{"compound": "SrGeF4", "space_group": "P4/nmm", "method": "HSE06", "calculated bandgap [eV]": 5.32}
{"compound": "YZr4Ru5", "space_group": "P4/mmm", "method": "r2SCAN", "calculated bandgap [eV]": 0.00}
{"compound": "trigonal SrCaCoF6", "space_group": "P-31c", "method": "HSE06", "calculated bandgap [eV]": 5.26}
{"compound": "orthorhombic RbDyZnTe3", "space_group": "Cmcm", "method": "HSE06", "remark": "4f levels left out", "calculated bandgap [eV]": 2.06}
{"compound": "orthorhombic SrAg5Sn7", "space_group": "Imm2", "method": "r2SCAN", "calculated bandgap [eV]": 0.00}
{"compound": "orthorhombic Sc2O3", "space_group": "Pna21", "method": "HSE06", "calculated bandgap [eV]": 5.99, "experiment": "Sc2O3 (Ia-3): band gap 5.7 eV"}
{"compound": "rhombohedral TlClO3", "space_group": "R3m", "method": "HSE06", "calculated bandgap [eV]": 5.66}
{"compound": "rhombohedral Rb3AgSe2", "space_group": "R-3c", "method": "r2SCAN+rVV10", "calculated bandgap [eV]": 2.28}
{"compound": "rhombohedral Pb5I2F8", "space_group": "R3m", "method": "HSE06", "calculated bandgap [eV]": 3.73}
{"compound": "monoclinic Ac(HF)(BF4)2F", "space_group": "P21/m", "method": "HSE06", "calculated bandgap [eV]": 10.05}
{"compound": "monoclinic MnIn2Cl2F2", "space_group": "C2/m", "method": "HSE06", "calculated bandgap [eV]": 2.74}
{"compound": "trigonal CdInAlCl6", "space_group": "P312", "method": "HSE06", "calculated bandgap [eV]": 4.07}
{"compound": "monoclinic HfI2Br2", "space_group": "P2/c", "method": "HSE06", "calculated bandgap [eV]": 3.21}
{"compound": "orthorhombic LiMnIn2Cl5", "space_group": "Cmc21", "method": "HSE06", "calculated bandgap [eV]": 2.54}
{"compound": "monoclinic Cs2BeO2", "space_group": "P21/c", "method": "HSE06", "calculated bandgap [eV]": 4.13}
{"compound": "rhombohedral CaLa2NbO6", "space_group": "R-3", "method": "r2SCAN", "calculated bandgap [eV]": 0.81}